r2SCAN on r2SCAN+rVV10 geometries gives an F atom (bonded to N; one of 3 alike) of intact adsorbed NF3 on beta-Si₃N₄ (0001) (clean surface) (adsorbed at a surface density of 0.67 × 10¹⁴ per cm²) (remark: the surface is metastable, as it has a lower form; at best metastable, as a reacted form is lower) a Bader charge on F in the ground state of -0.24 e and a max–min spread in initial-state F 1s chemical shifts among like atoms of 0.09 eV. r2SCAN meta-GGA gives Sb on Ge's site next to interstitial F in diamond-cubic Ge (Fd-3m) (at the measured lattice, charge 0, atom: F with 1 Sb at 2.31 Å and 9 Ge at 2.49 to 2.92 Å, part of the defect) a ground-state Bader charge of F of -0.85 e.